{"formula": "O vacancy holding two H in amorphous InGaZnO4", "case": "site average", "xc": "HSE", "remark": "a learned potential made the glass; not checked against measurements; the RPA puts such levels lower in energy; some of its traps are shallow in r2SCAN, and may ionise in a larger cell", "(+2/0) CTL below the CBM [eV]": -0.58, "thermodynamic transition level ε(+2/0) measured downwards from the CBM, after any downhill hop in each charge state [eV]": -0.49}